{"formula": "BaAs", "sg": "#187", "xc": "PET-OMAD-S (machine-learned potential)", "average volume per atom [Å³/atom]": 35}
{"formula": "Ca₃PbF₈", "sg": "#221", "case": "(001) in-plane biaxial strain of +1.6%, no out-of-plane cell relaxation", "xc": "hybrid DFT (HSE06)", "theoretical E_gap [eV]": 6.4}